compound & symmetry & theory & result & measured \\
\hline
CGa3N3Si & Pmn2_1 & r²SCAN+rVV10 & density-of-states mass of the electrons 0.27 mₑ; density-of-states mass of the holes 1.75 mₑ; electrons' least distance to the next band, among the states near their edge 1.59 eV; electron mass in the lightest direction 0.27 mₑ; electron mass in the heaviest direction 0.30 mₑ; distance from the electrons' edge to the other spin's 0.00 eV & - \\
orthorhombic OPb & - & r2SCAN & density-of-states mass of the electrons 0.85 mₑ; density-of-states mass of the holes 7.86 mₑ; mean hole mass in r2SCAN 3.38 mₑ; electrons' least distance to the next band, among the states near their edge 0.00 eV; electron mass in the lightest direction 0.24 mₑ; electron mass in the heaviest direction 0.44 mₑ & - \\
InGa2AlO6 & Cm & r2SCAN & density-of-states mass of the electrons 0.29 mₑ; density-of-states mass of the holes 5.27 mₑ; electrons' least distance to the next band, among the states near their edge 3.28 eV; electron mass in the lightest direction 0.27 mₑ; electron mass in the heaviest direction 0.30 mₑ; distance from the electrons' edge to the other spin's 0.00 eV & - \\
8H-ZnS & P63mc & r²SCAN+rVV10 & density-of-states mass of the electrons 0.20 mₑ; density-of-states mass of the holes 1.84 mₑ; electrons' least distance to the next band, among the states near their edge 0.44 eV; electron mass in the lightest direction 0.20 mₑ; electron mass in the heaviest direction 0.21 mₑ; distance from the electrons' edge to the other spin's 0.00 eV & ZnS (phase not stated): electron mass 0.28 m_e (300 K) \\
Cs2O8W & P2_1/c & r²SCAN+rVV10 & density-of-states mass of the electrons 12.14 mₑ; density-of-states mass of the holes 17.67 mₑ; electrons' least distance to the next band, among the states near their edge 0.00 eV; electron mass in the lightest direction 11.38 mₑ; distance from the electrons' edge to the other spin's 0.00 eV; electrons' distance to the next band at their edge 0.01 eV & - \\
Be2Se3Zn & Fdd2 & r²SCAN+rVV10 & density-of-states mass of the electrons 0.43 mₑ; density-of-states mass of the holes 1.32 mₑ; electrons' least distance to the next band, among the states near their edge 0.00 eV; electron mass in the lightest direction 0.28 mₑ; electron mass in the heaviest direction 0.79 mₑ; distance from the electrons' edge to the other spin's 0.00 eV & - \\
O3PdSe & P2_1/m & r2SCAN & density-of-states mass of the electrons 5.76 mₑ; density-of-states mass of the holes 2.85 mₑ; electrons' least distance to the next band, among the states near their edge 0.00 eV; electron mass in the lightest direction 1.11 mₑ; electron mass in the heaviest direction 9.19 mₑ; distance from the electrons' edge to the other spin's 0.00 eV & - \\
As31Be8BiCd8Si16 & P1 & r²SCAN, without spin-orbit coupling, at 300 K & density-of-states mass of the electrons 0.56 mₑ; density-of-states mass of the holes 0.96 mₑ & - \\
BiO2 & C2/c & r2SCAN & density-of-states mass of the electrons 1.34 mₑ; density-of-states mass of the holes 8.15 mₑ; electrons' least distance to the next band, among the states near their edge 1.26 eV; electron mass in the lightest direction 0.53 mₑ; electron mass in the heaviest direction 1.46 mₑ; distance from the electrons' edge to the other spin's 0.00 eV & - \\
CaLaMgTaO6 & P21 & r²SCAN+rVV10 & density-of-states mass of the electrons 2.85 mₑ; density-of-states mass of the holes 10.44 mₑ; electrons' least distance to the next band, among the states near their edge 0.08 eV; electron mass in the lightest direction 1.86 mₑ; electron mass in the heaviest direction 7.27 mₑ; distance from the electrons' edge to the other spin's 0.00 eV & - \\
HfNaO4Sc & Pmc2_1 & r²SCAN+rVV10 & density-of-states mass of the electrons 1.90 mₑ; density-of-states mass of the holes 3.12 mₑ; electrons' least distance to the next band, among the states near their edge 0.03 eV; electron mass in the lightest direction 0.65 mₑ; electron mass in the heaviest direction 8.55 mₑ; distance from the electrons' edge to the other spin's 0.00 eV & - \\
GaLiO2 & Pna2_1 & r2SCAN & density-of-states mass of the electrons 0.42 mₑ; density-of-states mass of the holes 2.44 mₑ; electrons' least distance to the next band, among the states near their edge 3.13 eV; electron mass in the lightest direction 0.41 mₑ; electron mass in the heaviest direction 0.45 mₑ; distance from the electrons' edge to the other spin's 0.00 eV & - \\